Hf [P63/mmc], in tension along [2-1-10], other stresses relaxed by r²SCAN → E_strain at tensile strain ε = 8.1% 50.8 meV per atom, E_strain at tensile strain ε = 8.8% 56.1 meV per atom, E_strain at tensile strain ε = 10% 66.0 meV per atom
HfO2 [Pca21], C on O's site next to C on O's site, charge -2, at a 3-fold site of O and a 4-fold site of O, C1 symmetry, atom: one of the defect's two C, with 1 C, 4 Hf and 1 O as neighbours by r²SCAN → Einstein frequency along the stiffest axis (all other atoms fixed) 824 cm^-1, middle principal Einstein frequency of the atom with the rest of the lattice held fixed 684 cm^-1, single-atom vibrational frequency in the softest direction with all other atoms frozen 439 cm^-1
bare Ir(111), band of the rock of NH2 bonded to two Ir (2 modes per cell) at the reacting site after the step N2H4 → NH2* + NH2* (N2H4 dissociates at its N-N bond), 1.0 nm² cell by rev-vdW-DF2 (remark: such values missed their lab check in r2SCAN+rVV10; the product may have lower forms) → intensity-weighted ⟨ν̃_harm⟩ 718 cm^-1
alpha-Al2O3 [R-3c], Cl on O's site next to F on O's site, charge +1, spin 1/2, about C1 symmetry by r2SCAN on HSE06 geometries (remark: this charge is never the stable one) → total aluminum spin population 0.53 electrons, total chlorine spin population 0.02 electrons, total fluorine spin population 0.15 electrons, total oxygen spin population 0.30 electrons
aqueous oxidation of the Si-Si bond of SiH(OSiH3)2-SiH3 (a cluster model of silicon's native oxide) by ClO⁻, microsolvated by 3 additional H2O, c(etchant) = 1 mol/L, oxidation in multiple steps by PBE0-D3(BJ)/SMD//B3LYP-D4 (remark: this method missed its lab check; only the oxidant's O transfer was searched, and its Cl transfer may be much faster) → ΔG‡(25 °C, largest rise from reactants or any earlier minimum) 40.4 kJ/mol, log10 of the per-bond transition state theory rate in s⁻¹ at 25 °C in 1 M etchant 5.7
clean monoclinic ZrO2(-111) slab, surface Zr atom (bonded to 6 O, and to O of the adsorbate; 1.3 Å below the adsorbate-free surface's top heavy atom) beside intact adsorbed EtCOOH, surface coverage 0.75 nm⁻² by PBEsol ΔSCF on r2SCAN+rVV10 geometries (remark: its lab check passed, but had no case like this; at best metastable, as a reacted form is lower; a bond of the surface opens; less sure for a transition metal in a compound) → Zr 3d5/2 BE shift from the substrate signal 0.07 eV
amorphous phase of MgSiO3, one He atom, guest in the most stable position of one cell, its centre 2.35 Å from the nearest atom of the empty glass, nearest guest–host pair He–Mg at 2.35 Å by r2SCAN on r2SCAN+rVV10 geometries (remark: not checked against measurements; a learned potential made the glass) → binding energy of the dissolved species in the host (free gas as zero, negative if bound) 0.08 eV
bare Pt(111) surface, reaction W(CO)6 → W(CO)5* + CO* (dissociative adsorption), slab model with a 1.07 nm² lateral cell by r2SCAN+rVV10 (remark: this method missed its lab check on barriers; its electronic state is in doubt) → activation barrier from the adsorbed state 0.07 eV, ΔETS with reactants at infinite separation as reference -2.72 eV, activation energy of the reverse reaction 1.10 eV